| crystal | space group | method | lowest ω<sub>opt</sub>(Γ) (< 0 if imaginary) [cm⁻¹] |
|---|---|---|---|
| trigonal Cs<sub>2</sub>NaIrCl<sub>6</sub> | P-3m1, trigonal | PET-OMAD-S (machine-learned potential) | 45.85 |
| monoclinic Ta<sub>2</sub>CrMn<sub>2</sub>Co | C2/m, monoclinic | r2SCAN | 117.1 |